Computed values

crystal & symmetry & case & method & remark & result \\
\hline
Al(111) bearing 5.4 terrace Cl per nm² & - & etch step *AlCl + *Cl → AlCl2(g) (the Al is an adatom, and takes Cl from the terrace), 1.10 nm² cell & RPBE//r2SCAN+rVV10 & not checked against measurements; another form of the site takes a further ligand with no barrier; the open-shell product is less sure & net reaction energy after product desorption 0.93 eV \\
elementary step CH3N(C)CH3* + O* → CH3N(C)CH2* + OH* on Ru(0001) & - & - & harmonic transition-state theory on optB88-vdW//rev-vdW-DF2 & the same calculation in rev-vdW-DF2 missed its lab check on barriers & log10 of the forward rate constant in site⁻¹ s⁻¹ at 200 °C and unit coverages -3.7; log10 of the forward rate constant in site⁻¹ s⁻¹ at 300 °C and unit coverages -0.7; log10 of the forward rate constant in site⁻¹ s⁻¹ at 400 °C and unit coverages 1.4; log10 of the backward rate constant in site⁻¹ s⁻¹ at 300 °C and unit coverages 5.8 \\
neutral Fe atom interacting with a neutral Pt atom in vacuum & - & lowest electronic state found, head-on collision, by centre-of-mass energy & scalar-relativistic r2SCAN & not checked against measurements; lacks spin-orbit coupling, which matters here & minimum approach distance at an energy of 1 eV 1.691 Å; minimum approach distance at an energy of 3 eV 1.631 Å; minimum approach distance at an energy of 10 eV 1.497 Å; minimum approach distance at an energy of 30 eV 1.312 Å; minimum approach distance at an energy of 100 eV 1.073 Å \\
a-Al2O3 with a surface OH coverage of 7.2 per nm² & - & reaction FC6H4NH2 → C6H5FN* + H* (by N-H scission), 1.11 nm² cell, gas at 10 Pa & transition-state theory on r2SCAN+rVV10 & this method missed its lab check on sticking probabilities; one patch of a glass that a learned potential made; the slab has a lower form; with estimated vibrations & log10(ν / s⁻¹) of the reaction out of the adsorbed state at 250 °C 12.4; log10 of the rate constant from the adsorbed state in s⁻¹ at 250 °C 1.6 \\
SiCl3CH3 on Si-terminated NbSi2(10-12) & - & - & r2SCAN+rVV10//rev-vdW-DF2 & the same calculation in rev-vdW-DF2 missed its lab check on binding energies & ΔG of adsorption at 200 °C and a pressure of 10 Pa, harmonic adsorbate model 0.77 eV; ΔG of adsorption at 300 °C and a pressure of 10 Pa, harmonic adsorbate model 1.01 eV; ΔG of adsorption at 400 °C and a pressure of 10 Pa, harmonic adsorbate model 1.25 eV \\
α-quartz SiO2(0001) with 9.7 F per nm² & - & surface O atom (bonded to 2 Si; 2.4 Å below the surface's top heavy atom; one of 7 alike) & HSE06 ΔSCF on r2SCAN+rVV10 geometries & its lab check passed, but had no case like this & O 1s binding energy (referenced to the vacuum level, calibrated to one measured line) 539.33 eV; ΔBE(O 1s) vs. the substrate peak 0.33 eV \\
ZrO2 & Pca21 & Ce on Zr's site & r2SCAN with HSE06 band edges & not checked against measurements & zero-phonon line for hole capture in charge state -1 3.69 eV; Franck–Condon relaxation energy on hole trapping by the -1 charge state 0.76 eV; mean phonon energy ħω for hole capture at q = -1 74 meV; lower limit of the Huang-Rhys parameter for hole capture at q = -1 10.3; classical activation barrier to radiationless hole capture at a centre of charge -1 2.81 eV; full width at half maximum of the emission band at 300 K for hole capture at charge -1 0.59 eV \\
neutral Ti atom interacting with a neutral Y atom in vacuum & - & lowest electronic state found, spin-unrestricted & scalar-relativistic r2SCAN & - & N_α − N_β at R = 2 Å 5 \\
AlMe2Cl adsorbed on 4H-SiC(000-1), with one H on each top C atom & - & coverage 1.02 per nm², intact & CCSD(T)-corrected RPA+rSE//r2SCAN+rVV10 & not checked against measurements; the cluster correction is less sure than usual; counts from the monomer, though the vapour can be largely dimers & E_ad (negative values indicate attraction to the surface) -0.38 eV \\
clean Si(001)-(2×1) & - & reaction SiH2Cl2(g) → SiHCl2* + H* (dissociative adsorption) at neighbouring atoms of two dimers in one row (bare Ge and bare Ge), 2.36 nm² cell & rev-vdW-DF2//r2SCAN+rVV10 & r2SCAN+rVV10 missed its lab check on barriers; a state with two lone dangling bonds may have a lower, spin-polarized form & transition-state energy relative to the adsorbed state 0.49 eV; transition state energy with respect to the isolated reactants 0.05 eV; reverse barrier height E_b,rev 1.25 eV; max(E_j − E_i) over all states i and later states j of the reaction path 0.49 eV \\
bare W(110) & - & reaction MoCl5 → MoCl4* + Cl* at a full inhibitor layer of 3-hexyne (bound by hexyne → C6H9* + ½ H2; 3.4 per nm²), 1.48 nm² cell, gas at 10 Pa & transition-state theory on r2SCAN+rVV10 & not checked against measurements; each molecule is taken to wait as the bound ion; from a constrained structure, not a true saddle; the adsorbed precursor is ionized, so this holds only at about one per cell; the inhibitors move aside, over an unknown barrier; the product can fall back, so it assumes a further step that takes 1 s; the top may be a constrained point on the way into the layer; with estimated vibrations & log10 of the site-normalized net reaction rate in s⁻¹ at 250 °C, with competing channels neglected -12.8; log10 of the site-normalized net reaction rate in s⁻¹ at 400 °C, with competing channels neglected -12.3; log10 of the site-normalized net reaction rate in s⁻¹ at 550 °C, with competing channels neglected -12.6 \\
gas-phase reaction TaCl4(acac) → TaCl3(acac) + Cl & - & acac: acetylacetonato & a collision-limit estimate on ωB97M(2)//PBE0-D3(BJ) & not checked against measurements & maximum possible log10 k∞ at 200 °C, k∞ in s⁻¹ -23.8; maximum possible log10 k∞ at 300 °C, k∞ in s⁻¹ -16.6; maximum possible log10 k∞ at 400 °C, k∞ in s⁻¹ -11.6 \\
gaseous Ru(acac)2(CO)2 & - & name: bis(acetylacetonato)dicarbonylruthenium & ωB97M-V//ωB97X-D3(BJ) & - & energy change on structural relaxation of the cation after vertical ionization -0.54 eV \\
aqueous cleavage of the Si-O bond of Si(OSi(OH)3)(OH)2-OSi(OH)3 (a cluster model of SiO2) by HF & - & 3 further explicit waters, etchant at 1 mol/L, associative path & LC-ωPBE-D3(BJ)/SMD//B3LYP-D4 & this method missed its lab check & Gibbs free energy barrier at 25 °C (largest rise from the reactants or any preceding minimum) 53.9 kJ/mol; log10 of the per-bond transition state theory rate in s⁻¹ at 25 °C in 1 M etchant 3.3 \\
a Ge dangling bond (backed by three Si) near the interface of SiO2 on relaxed Si0.75Ge0.25(001) & - & 0.6 Å into the Si0.75Ge0.25 from interface 2 & r²SCAN & one site in one model; the same calculation in HSE06 failed its lab check on Si and SiC & ε(0/-1) − E_VBM, Si0.75Ge0.25 0.06 eV \\
CH3C(CH)O on Si-terminated NiSi2(111) & - & - & rev-vdW-DF2 & - & total net Bader charge summed over the adsorbate atoms -1.45 e; change in work function due to adsorption of one adsorbate per 1.15 nm² -0.33 eV; highest unscaled harmonic adsorbate frequency ω_max 3053 1/cm \\
w-aluminium nitride & - & Li-on-Al substitution, neutral, 2 unpaired electrons, 1e20 defects/cm³, averaged over directions & r2SCAN + T-matrix and Boltzmann transport & this method missed its lab check; leaves out scattering by the defect's spin or reorientation; the change in the bonds probably reaches beyond the atoms calculated; rough, as its electronic state depends on the k-points & lattice thermal conductivity reduction at 300 K 59 %; added lattice thermal resistivity Δ(1/κ_L) at 300 K 4.3 m K/kW \\
atomic Cl adsorbed on bare monoclinic HfO2(-111) & - & coverage 0.76 per nm² & HSE06-D3//r2SCAN+rVV10 & not checked against measurements & E_ad (negative values indicate attraction to the surface) -1.58 eV; E_ad referenced to 0.5 Cl2 -0.27 eV \\
an O vacancy with added F near the interface of amorphous Al2O3 on amorphous InGaZn4O7 & - & 6.4 Å into the amorphous InGaZn4O7 from interface 1 & HSE06 & one site in one model; not checked against measurements & F binding energy at fixed charge state q = +1 (free-atom reference, positive = bound) 5.51 eV; fluorine binding energy (positive when bound, relative to the free atom) for E_F at the bottom of the conduction band of amorphous InGaZn4O7 4.83 eV \\
loss of H⁺ and H2O from [Ag(C3H4N2)(H2O)2]⁺ to give [Ag(C3H4N2)(OH)] in water & - & ligand, in any protonation state: pyrazole & r2SCAN-D4/SMD//B3LYP-D4 with 12 explicit outer waters & the same calculation in ωB97M-V/SMD missed its lab check; the method's mean absolute error on like measurements is 2.6 log units & pKa value at 25 °C 6.5 \\
Cu in place of one Ta atom 1.2 Å below the Si-terminated TaSi2(10-12) surface & - & - & RPBE on rescaled rev-vdW-DF2 geometries & the same calculation in rev-vdW-DF2 missed its lab check on pure metals & Cu_Ta defect formation energy with chemical potentials from solid Cu and solid Ta 1.67 eV; energy change on moving the impurity to this site from an equivalent site 4.2 Å below the surface -1.58 eV \\
low-density amorphous structure of InGaZnO4 at 5.53 grams per cubic centimetre & - & Ga atom (bonded to 5 O; 3.69 Å from the defect) at interstitial H (charge -1; as a hydroxyl; nearest metals Zn at 2.3 Å, Zn at 2.4 Å, Ga at 3.0 Å, In at 3.0 Å and Zn at 3.0 Å) & r²SCAN & not checked against measurements; a learned potential made the glass; metals trap two of the electrons, and in HSE06 such forms are almost never as stable as charge +1; includes a lasting rearrangement of the glass; without the cell's charged background, about 0.2 eV higher per unit of positive charge; with the core hole its sign may differ & initial-state contribution to the Ga 1s binding energy shift from the average over Ga atoms in the defect-free film -0.30 eV; initial-state Ga 1s core-level binding energy shift relative to the same atom in the defect-free structure 0.05 eV \\
gas-phase dissociative ionization e⁻ + nBuOH → nBu + OH⁺ + 2 e⁻ & - & parent molecule: 1-butanol & ωB97M-V//ωB97X-D3(BJ) & - & thermochemical threshold at 0 K 16.95 eV \\
H2 as a molecular interstitial in an amorphous oxide with cation composition In:Zn = 1:1 & - & mean over sites beside voids & HSE06 & a learned potential made the glass; not checked against measurements & lowest single-hop barrier for H2 dissociation into a metal-bound H and a hydroxyl in charge state 0 0.42 eV; minimum energy barrier for one H2 hop to another site at charge 0 1.09 eV \\
beta-trisilicon tetranitride & P6_3/m, no. 176 & O-on-N substitution, charge -2, spin 1/2, on the N site with 3 Si at a mean 1.74 Å, about C1 symmetry, nucleus: Si with 1 O at 1.65 Å and 3 N at 1.75 to 1.82 Å, with the most spin & DD-PBE0 on HSE06 geometries & this charge is never the stable one & Voronoi atomic spin population ρ 0.264 electrons \\
gaseous MeOH & - & name: methanol & ωB97M-V//ωB97X-D3(BJ) & - & O 2p contribution to the orbital from which the electron is removed in vertical ionisation 75 %; H 1s contribution to the orbital from which the electron is removed in vertical ionisation 16 %; C 2p contribution to the orbital from which the electron is removed in vertical ionisation 7 %; RMS radius of the orbital vacated by vertical ionization 1.2 Å \\
interstitial O near the a-SiO2/a-InGaZnO4 interface & - & 2.9 Å into the amorphous InGaZnO4 from interface 2, bonded to 2 O + 1 Zn at charge +2, bonded to 1 In + 1 Si + 2 Zn at charge -2 & HSE06 & one site in one model; shallow levels aren't counted; includes a wider rearrangement of the stack; its depth differs with its charge & thermodynamically stable charge state with E_F at the valence band maximum of amorphous InGaZnO4 2 e; stable charge q with the Fermi energy at the amorphous InGaZnO4 conduction-band edge -2 e \\
reaction Ti(N(CH3)2)2(Cp)* → Ti(N(CH3)2)2* + (Cp)* on Al-terminated Al3Ti(110) & - & - & harmonic transition-state theory on optB88-vdW//rev-vdW-DF2 & the same calculation in rev-vdW-DF2 missed its lab check on barriers; the saddle has no imaginary mode on a rigid slab; a much lower path may exist; DFT didn't follow the whole path & 200 °C forward rate constant, log10(k/s⁻¹) -3.4; 300 °C forward rate constant, log10(k/s⁻¹) -0.3; 400 °C forward rate constant, log10(k/s⁻¹) 1.8; log10 of the backward rate constant in site⁻¹ s⁻¹ at 300 °C and unit coverages 0.8 \\
a-Ga-Zn-O (cation ratio Ga:Zn = 1:2) & - & O atom (bonded to 2 Ga and 2 Zn; 3.39 Å from the defect) (the lower in coupling of 2 such) at an O vacancy holding one H (charge -1; as H on metal; the missing O was bonded to 2 Ga and 1 Zn; nearest metals Ga at 1.6 Å, Ga at 1.7 Å, Zn at 2.1 Å, Zn at 2.6 Å and Zn at 3.5 Å) & r²SCAN & such values missed their lab check; a learned potential made the glass; metals trap two of the electrons, and in HSE06 such forms are almost never as stable as charge +1 & C_Q (e²qQ/h) of ¹⁷O -1.89 MHz; asymmetry parameter η of the electric field gradient tensor 0.76 \\
first transition state (TS1) in the aqueous reaction of F⁻ with Si(OH)3-OSi(OH)3 (SiO2 model cluster, Si-O scission) & - & 4 further explicit waters, etchant at 1 mol/L, associative path; at this point: Si-F forms & ωB97M-V/SMD//B3LYP-D4 & - & Wiberg bond order between the central Si and the leaving O 0.69; IAO net charge q(Si) of the central atom 1.91 e; leaving-oxygen IAO charge -1.02 e; Wiberg bond index of the forming Si–F bond 0.24 \\
gaseous HCOF⁻ & - & doublet, anion of: formyl fluoride & ωB97X-D3(BJ) & the ion is at best metastable & q_Hirshfeld(C) -0.20 e; q_Hirshfeld(O) -0.47 e; q_Hirshfeld(H) -0.03 e; q_Hirshfeld(F) -0.31 e; C Hirshfeld spin population 0.56; O Hirshfeld spin population 0.28 \\
RuO4 on Si(111) terminated by one H atom per surface Si atom & - & coverage 0.87 per nm², intact & rev-vdW-DF2//r2SCAN+rVV10 & not checked against measurements; at best metastable, as a reacted form is lower in r2SCAN+rVV10; a bond of the surface opens & E_ad (negative values indicate attraction to the surface) -2.25 eV \\